## single Co adatom on monolayer h-BN under 3% of biaxial tension
r2SCAN+rVV10 results
dTS(ad–B), shortest, lowest-barrier hop: 2.11 Å
Δz from the clean surface's topmost atom, at the saddle point of the hop with the lowest activation energy: 2.08 Å
q_Bader(TS), lowest-barrier hop: 0.12 e
adatom local spin magnetic moment, magnitude, by Hirshfeld analysis at the saddle of the minimum-barrier hop: 2.82 μ_B